- gas-phase ligand exchange between Ga(C2H5)3 and Ga(CH3)3 to form Ga(C2H5)2(CH3) and Ga(C2H5)(CH3)2: ωB97M-V//ωB97X-D3(BJ) (remark: not checked against measurements) enthalpy of reaction at 298 K -0.5 kJ/mol, Gibbs free energy of reaction at 100 °C and 1 bar -9.1 kJ/mol, Gibbs free energy of reaction at 200 °C and 1 bar -11.5 kJ/mol, Gibbs free energy of reaction at 300 °C and 1 bar -13.9 kJ/mol, Gibbs free energy of reaction at 400 °C and 1 bar -16.4 kJ/mol
- XeF2/Si(111):CH3, with each top-layer Si bonded to a single CH3, coverage 0.87 per nm², intact: r2SCAN+rVV10 (remark: the gap nearly closes, so it's sensitive to the cell and method; at best metastable, as a reacted form is lower in r2SCAN+rVV10) Q_Bader(adsorbate), net -0.02 e, adsorption-induced vacuum level shift 0.02 eV
- decomposition of surface-bound CF3 to surface-bound CF2 and fluorine adatom on Ir(100): RPBE//rev-vdW-DF2 (remark: not checked against measurements) ΔE of reaction with adsorbates at infinite separation -0.23 eV
- hafnon (HfSiO4), hydrogen interstitial complexed with an yttrium-on-hafnium substitution, charge +1, spin 1/2, about C1 symmetry, nucleus: Si with 4 O at 1.60 to 1.68 Å, 1.68 Å from the atom with the most spin: r2SCAN on HSE06 geometries (remark: the isotropic part lacks core polarization) ²⁹Si isotropic hf coupling (Axx + Ayy + Azz)/3 20.0 MHz, anisotropic ²⁹Si hyperfine constant b (A∥ = a + 2b) -0.44 MHz
- wurtzite InN (space group P63mc), interstitial Au: r2SCAN dNN(Au–N) at q = +1 2.02 Å
- beta-Ga2O3 (space group C2/m), V on Ga's site, octahedral Ga site, charge +2, no free-carrier scattering, 1e20 defects/cm³, averaged over directions: r2SCAN + T-matrix and Boltzmann transport (remark: this method missed its lab check on dopants that give free carriers; the defect's scattering is probably a little low; the change in the bonds probably reaches beyond the atoms calculated) lattice thermal conductivity (LTC) at T = 200 K 22.9 W m⁻¹ K⁻¹, lattice thermal conductivity (LTC) at T = 400 K 11.4 W m⁻¹ K⁻¹, lattice thermal conductivity (LTC) at T = 600 K 7.75 W m⁻¹ K⁻¹
- non-crystalline In-Zn oxide of metal composition In:Zn = 1:2, O atom (bonded to 2 In and 2 Zn; to 2 In and 1 Zn without the defect; 2.55 Å from the defect) at interstitial H (charge -1; as H on metal; nearest metals In at 1.8 Å, Zn at 1.9 Å, Zn at 2.1 Å, In at 2.9 Å and In at 2.9 Å): HSE06 on r2SCAN geometries (remark: such values missed their lab check; a learned potential made the glass; usually not the lowest form at this charge) electric quadrupole coupling constant C_Q of the O-17 nucleus 2.55 MHz
- (100)-oriented Si0.5Ge0.5 with a bare surface (tilted dimers, p(2×2) superstructure), C atom (in C2H5Zn; bonded to 3 H and C) of reacted ZnEt2 (split into C2H5Zn (on Ge) and C2H5 (on Si)), coverage 0.82 per nm²: r2SCAN ΔSCF on r2SCAN+rVV10 geometries (remark: not checked against measurements; one random arrangement of the alloy; other products may be lower) ΔBE(C 1s) relative to the C bonded to 3 H and C in gaseous diethylzinc -0.93 eV, initial-state part of the C 1s shift (relative to C bonded to 3 H and C in gaseous ZnEt2) 0.89 eV, screening part of the C 1s XPS binding-energy shift relative to C bonded to 3 H and one C in gas-phase DEZ -1.82 eV
- bare Al(111), band of the symmetric Mo-C stretch of C bonded to Mo and O (one mode per cell) at the reacting site after the step Mo(CO)6 → Mo(CO)5* + CO*, 1.1 nm² cell: rev-vdW-DF2 (remark: the product may have lower forms) mean length of the bonds involved in the stretch 2.016 Å
- SiH3N(CH3)2 adsorbed on Si-terminated C54-TiSi2(111) precovered with 10.3 Cl per nm², 1.36 nm² cell: optB88-vdW//rev-vdW-DF2 (remark: the same calculation in rev-vdW-DF2 missed its lab check on clean surfaces; the surface itself rearranges; the layer rearranges into a lower form than its reference; it may split as it lands; the layer has a lower arrangement that the search missed; may include a further rebuilding of the surface) E_ads (negative if bound) -0.62 eV
- GaMe3 adsorbed on bare amorphous HfO2, coverage 0.84 per nm², intact: r2SCAN+rVV10 (remark: one small patch, and a learned potential made the glass) Q_Bader(adsorbate), net 0.01 e, adsorption-induced vacuum level shift 0.15 eV
- amorphous SiO2 with 4.1 F per nm², etch step (*O)SiF3 + H(g) → *O• + SiHF3(g) (H• breaking the last Si-O back bond, from the Si side; once the site has reacted with 2 HF), at a site where one Si atom starts bonded to F at 1.56, F at 1.57, F at 1.57, O at 1.60 Å, 1.45 nm² cell: ωB97M-V//r2SCAN+rVV10 (remark: r2SCAN+rVV10 missed its lab check on barriers; one patch of a glass that a learned potential made; one site of one small amorphous model; other bonds change too; semilocal DFT tends to lower or remove radicals' barriers; the surface is metastable, as it has a lower form) activation barrier from an intermediate 2.01 eV, ETS relative to the separated reactants 2.03 eV, backward barrier from an intermediate 1.66 eV, effective activation energy Ea,eff (largest uphill climb from any state to a later one, desorption included) 2.27 eV
- Ge, mercury substitutional, at the measured lattice, charge 0, spin 1, about C3v symmetry: r2SCAN on HSE06 geometries (remark: the ground state is unsure; probably depends on the cell's size; sensitive to the k-mesh) combined contribution of all germanium atoms to the net spin magnetisation 1.83 electrons, combined contribution of all mercury atoms to the net spin magnetisation 0.17 electrons
- CaO (space group Fm-3m, no. 225), in shear on (111) along [11-2], other stresses relaxed: r2SCAN (remark: past the first instability in r2SCAN) ΔV/V0 at shear strain γ = 42% 17.6 %, ΔV/V0 at shear strain γ = 45.5% 20.7 %, ΔV/V0 at shear strain γ = 49% 23.9 %, ΔV/V0 at shear strain γ = 52.5% 27.3 %
- clean bixbyite Y2O3(111) surface, etch step *Y + *OH + HBr(g) → *Y-Br + H2O(g) (HBr turning OH into H2O; once the site has reacted with 1 HBr), 1.94 nm² cell: RPBE//r2SCAN+rVV10 (remark: not checked against measurements) activation energy Ea with respect to the adsorbed reactant state 0.63 eV, ETS (relative to separated reactants) 0.62 eV, transition-state energy relative to the adsorbed products 0.98 eV, largest forward energy span between any two states of the reaction profile, including desorption 0.63 eV
- wurtzite ZnO with Cd on 25% of the cation sites, (0001) film at +1% biaxial strain, one quasi-random Zn36Cd12O48 cell, uniform polarization reversal through the layered hexagonal structure: LDA (remark: the same calculation in r2SCAN+rVV10 missed its lab check; real films switch at far lower fields) intrinsic coercive field from the maximum slope of the switching path, forward 23.4 MV/cm, theoretical intrinsic coercivity from the steepest slope of the polarization-reversal path, backward 23.6 MV/cm